Q: What does LC-ωPBE-D3(BJ)/SMD//B3LYP-D4 give for the aqueous cleavage of the Si-O bond of Si(CH3)3-OSiH3 (a cluster model of a low-k organosilicate) by HF2⁻ (3 further explicit waters, etchant at 1 mol/L, associative path) (remark: this method missed its lab check)?
A: The ΔG‡ at 25 °C (maximum rise in G from the reactants or any prior minimum) is 91.2 kJ mol⁻¹ and the log10 k (Eyring, per bond, k in s⁻¹, 25 °C, 1 M etchant) is -3.2.

Q: What does PBE0-D3(BJ)/SMD//B3LYP-D4 give for the aqueous cleavage of the Si-Si bond of SiH2(OH)-SiH2SiH3 (a cluster model of silicon) by HF (3 further explicit waters, etchant at 1 mol/L, associative path) (remark: this method missed its lab check)?
A: The ΔG‡ at 25 °C (maximum rise in G from the reactants or any prior minimum) is 77.9 kJ mol⁻¹ and the log10 k (Eyring, per bond, k in s⁻¹, 25 °C, 1 M etchant) is -0.8.